First-principles data

[rev-vdW-DF2] SiHCl3 adsorbed on the Si-terminated (112) surface of tetragonal MoSi2: maximum Cl-Si bond length within the adsorbate = 2.05 Å, d(Si–H) in the adsorbate = 1.48 Å